We ran DFT (r2SCAN) on the titanium diphosphide(210) surface (Pnma) and found that its vacuum work function is 4.45 eV.